DFT results

According to PBEsol+DMFT, Sb substituting for Sn in CrSnO2 (P63/mmc) (1 in 8) has a largest paramagnetic-state d-shell local moment at long times of 2.942 Bohr magnetons and a largest unscreened (instantaneous) d-shell local moment of 3.078 Bohr magnetons.

At the PBEsol+DMFT level, Ru replacing Mo in beta-MoB2 (R-3m) (1 in 8) shows a largest paramagnetic-state d-shell local moment at long times of 0.078 Bohr magnetons and a largest unscreened (instantaneous) d-shell local moment of 1.719 Bohr magnetons.